With BEEF-vdW, we obtain for tetragonal Ag₅AsZn (P4/mmm) a DOS near E_F (about ±0.4 eV) of 0.307 states/eV per atom. With DFT-r2SCAN, we obtain for Y6Ta12ON23 (Cm) a lattice parameter along the a axis of 10.16 Å, a unit-cell edge length b of 9.367 Å and a c lattice constant of 10.32 Å. Calculations on a neutral vacant O site (site 3 of 3) in monoclinic IrO₆Sr₃ (P2₁/c) (40-atom supercell) with HSE12 (remark: not the ground state) yield a calculated electronic gap between occupied and empty levels of 0.780 eV, a total magnetic moment per cell of 10 Bohr magnetons and a largest atomic spin magnetic moment of 1.525 Bohr magnetons. With PET-OMat-S (machine-learned potential), we obtain for a (110)-oriented tetragonal Ca₅In₄Zn surface (P4/mmm) (5.3 Å thick layer) (remark: doubtful: the cells may differ in a second way, such as a distortion that only some of them made, so their differences needn't come from the stated change) an E_surf of 0.5 J m⁻². With vdW-DF-cx, we obtain for a (001) slab of BaRuY₃ (~13 Å thick, indexed on the ordered crystal's axes, outermost Ba replaced by La) a DOS near E_F (about ±0.2 eV) of 1.441 states/eV per atom. Calculations on Ga at the Zn position (site 2 of 2) in monoclinic Au₆CaZn₆ (C2/m) (1 of 12 replaced) with r2SCAN+D3(BJ)-ATM (remark: doubtful: it includes the strain energy of another functional's geometry) yield a substitutional energy of 0.2 eV. Calculations on Sb at the Rh position in tetragonal NbRh (P4/mmm) (1 of 16 replaced) with DFT-HSE06 yield a DOS near E_F (about ±0.4 eV) of 0.601 states/eV per atom. Calculations on neutral B in an interstitial position in cubic Cu₄NbPd (F4̄3m) (24-atom cell, μ_i = μ_i(pure element)) with DFT-r2SCAN yield an energy of formation of 1.5 eV. Calculations on orthorhombic SnZr₄ (Imma) with PET-OMat-S (machine-learned potential) yield a formation energy from the elements of -0.2 eV/atom. Calculations on a (311)-oriented cubic AlPt₃ surface (Pm3̄m) (5.8 Å thick layer) with DFT-PBEsol yield a calculated bandgap of 0.0 eV. Calculations on a (110)-oriented cubic IrTaZn₂ surface (F4̄3m) (13.1 Å thick layer) with WC (remark: doubtful: it includes the strain energy of another functional's geometry) yield an E_surf of 2.2 J m⁻². With PBEsol0, we obtain for monoclinic ordered GaTe₀.₆₂₅Se₀.₂₅S₀.₁₂₅ (Pm) a calculated bandgap of 1.7 eV. With HSE06+D3(BJ), we obtain for Zn at the Hg position in orthorhombic FHHgO (P2₁2₁2₁) (1 of 8 replaced) a calculated maximum gap around the Fermi energy of 3.088 eV and a calculated electronic gap between occupied and empty levels of 3.088 eV. Calculations on the (010) surface of Ba2HgO2Br2 (C2/m) (8.5 Å film) with DFT-PBEsol yield an E_vac − E_VBM of 5.2 eV. Calculations on rhombohedral Hf₂N₃NbZr (R3m) with OFR2 yield a DOS near E_F (about ±0.2 eV) of 0.479 states/eV per atom. With HISS, we obtain for tetragonal Nb₇Ti (I4/mmm) a DOS near E_F (about ±0.4 eV) of 1.178 states/eV per atom.